DFT results

Within DFT (r2SCAN), the basal 30° Shockley partial in InN (space group P63mc) (Burgers vector 1/3⟨1-100⟩, line along ⟨11-20⟩, glide plane (0001), core structure: glide set, unreconstructed, dipole array with cores 17 Å apart) (remark: not checked against measurements; the cell has little or no gap, so it may not be converged) is found to have a d_min(In-N) at the In core of 2.08 angstrom and a largest In–N bond distance at the In core of 2.25 angstrom.